Calculated properties

HISS+SOC predicts that the (010) facet of RhSnTe (rhodium tin telluride) (P2_1/c, #14) (9.9 Å slab) (remark: doubtful: the k-points may have missed a band edge, or a crossing of bands) has an ionization potential of 4.94 eV.